First-principles data

amorphous Ga-Zn oxide (Ga:Zn = 1:5), Zn atom (bonded to 4 O at 1.96 to 2.06 Å) (the 3rd highest in coupling of 3 such), defect-free, quenched sample 4
functional: r²SCAN
remark: such values missed their lab check; a learned potential made the glass
nuclear quadrupole coupling constant C_Q of ⁶⁷Zn: 12.5 MHz
electric field gradient asymmetry parameter: 0.77

amorphous oxide of Ga and Zn in the atomic ratio 1:1, Zn atom (with a share of the trapped electrons; neighbours O at 1.95, 2.08 and 2.13 Å; nearest metal Ga at 2.40 Å; 1.39 Å from the defect) at an O vacancy (charge 0; the missing O was bonded to 2 Ga and 1 Zn; nearest metals Zn at 1.4 Å, Ga at 1.7 Å, Ga at 3.0 Å, Ga at 3.1 Å and Ga at 3.4 Å)
functional: LAK on r²SCAN geometries
remark: such values missed their lab check; a learned potential made the glass; the sign means little, as η is near 1
nuclear quadrupole coupling constant C_Q of ⁶⁷Zn: -20.7 MHz
electric field gradient asymmetry parameter: 0.99

amorphous oxide of In and Zn in the atomic ratio 1:5, Zn atom (bonded to 4 O at 1.98 to 2.02 Å) (the lower in coupling of 2 such), non-defective cell, melt-quench realization 5
functional: HSE06 on r²SCAN geometries
remark: such values missed their lab check; a learned potential made the glass
nuclear quadrupole coupling constant C_Q of ⁶⁷Zn: -14.0 MHz

a-In–Ga–Zn–O with cation ratio In:Ga:Zn = 2:1:3, Zn atom (bonded to 5 O; 3.33 Å from the defect) at an O vacancy (charge +2; the missing O was bonded to 1 In, 1 Ga and 2 Zn; nearest metals Zn at 2.1 Å, Zn at 2.3 Å, In at 2.4 Å, Ga at 2.4 Å and Zn at 3.3 Å)
functional: r²SCAN
remark: such values missed their lab check; a learned potential made the glass
nuclear quadrupole coupling constant C_Q of ⁶⁷Zn: -19.4 MHz
electric field gradient asymmetry parameter: 0.74

a-In–Ga–Zn–O with cation ratio In:Ga:Zn = 3:1:2, Zn atom (bonded to 5 O; 2.77 Å from the defect) at interstitial H (charge -1; as H on metal; nearest metals In at 1.9 Å, In at 2.0 Å, Zn at 2.3 Å, Zn at 2.8 Å and In at 3.2 Å)
functional: r²SCAN
remark: such values missed their lab check; a learned potential made the glass; usually not the lowest form at this charge
nuclear quadrupole coupling constant C_Q of ⁶⁷Zn: 27.3 MHz
electric field gradient asymmetry parameter: 0.82

amorphous Ga-Zn oxide (Ga:Zn = 2:1), Zn atom (bonded to 4 O; 3.25 Å from the defect) at interstitial H (charge -1; as a hydroxyl; nearest metals Zn at 2.4 Å, Ga at 2.4 Å, Ga at 2.4 Å, Zn at 2.5 Å and Ga at 2.6 Å)
functional: r²SCAN
remark: such values missed their lab check; a learned potential made the glass; metals trap two of the electrons; includes a lasting rearrangement of the glass
nuclear quadrupole coupling constant C_Q of ⁶⁷Zn: -27.0 MHz
electric field gradient asymmetry parameter: 0.50

amorphous oxide of In and Zn in the atomic ratio 1:3, Zn atom (bonded to 4 O at 1.94 to 2.05 Å) (the lower in coupling of 2 such), non-defective cell, melt-quench realization 5
functional: HSE06 on r²SCAN geometries
remark: such values missed their lab check; a learned potential made the glass
nuclear quadrupole coupling constant C_Q of ⁶⁷Zn: 14.3 MHz

amorphous oxide of In and Zn in the atomic ratio 1:2, Zn atom (bonded to 4 O; 3.02 Å from the defect) at interstitial H (charge -1; as H on metal; nearest metals Zn at 1.7 Å, Zn at 1.8 Å, In at 2.9 Å, Zn at 3.0 Å and Zn at 3.2 Å)
functional: LAK on r²SCAN geometries
remark: such values missed their lab check; a learned potential made the glass; usually not the lowest form at this charge; the sign means little, as η is near 1
nuclear quadrupole coupling constant C_Q of ⁶⁷Zn: 20.1 MHz

a-In–Ga–Zn–O with cation ratio In:Ga:Zn = 1:3:6, Zn atom (bonded to 4 O; 3.90 Å from the defect) at an O vacancy with one H 2.9 Å away (charge -1; as H on metal; the missing O was bonded to 1 Ga and 3 Zn; the metals nearest to the vacant site are Zn at 1.7 Å, Ga at 1.7 Å, Zn at 1.7 Å, Zn at 2.6 Å and Zn at 2.9 Å)
functional: r²SCAN
remark: such values missed their lab check; a learned potential made the glass; metals trap two of the electrons, and in HSE06 such forms are almost never as stable as charge +1; the sign means little, as η is near 1
nuclear quadrupole coupling constant C_Q of ⁶⁷Zn: 17.9 MHz
electric field gradient asymmetry parameter: 0.91

a-In–Ga–Zn–O with cation ratio In:Ga:Zn = 1:1:2, Zn atom (bonded to 4 O; 3.96 Å from the defect) at an O vacancy (charge 0; the missing O was bonded to 1 Ga and 3 Zn; nearest metals Ga at 1.4 Å, Zn at 1.7 Å, Zn at 1.7 Å, Zn at 2.3 Å and Zn at 3.3 Å)
functional: LAK on r²SCAN geometries
remark: such values missed their lab check; a learned potential made the glass
nuclear quadrupole coupling constant C_Q of ⁶⁷Zn: -21.4 MHz

amorphous oxide of Ga and Zn in the atomic ratio 1:2, Zn atom (bonded to 4 O; to 5 O without the defect; 3.76 Å from the defect) at an O vacancy holding one H (charge -1; as H on metal; the missing O was bonded to 1 Ga and 3 Zn; nearest metals Zn at 1.3 Å, Ga at 1.7 Å, Zn at 2.0 Å, Zn at 2.1 Å and Zn at 3.2 Å)
functional: LAK on r²SCAN geometries
remark: such values missed their lab check; a learned potential made the glass; it may ionize in a larger cell; metals trap two of the electrons, and in HSE06 such forms are almost never as stable as charge +1
nuclear quadrupole coupling constant C_Q of ⁶⁷Zn: -33.3 MHz

amorphous InGaZnO4 with a low mass density of 5.53 g cm⁻³, Zn atom (bonded to 5 O; to 4 O without the defect; 3.85 Å from the defect) at an O vacancy (charge +2; the missing O was bonded to 1 In, 1 Ga and 2 Zn; nearest metals Zn at 1.5 Å, Ga at 2.3 Å, In at 2.4 Å, Ga at 3.2 Å and Zn at 3.3 Å)
functional: r²SCAN
remark: such values missed their lab check; a learned potential made the glass; the sign means little, as η is near 1
nuclear quadrupole coupling constant C_Q of ⁶⁷Zn: -14.0 MHz
electric field gradient asymmetry parameter: 0.94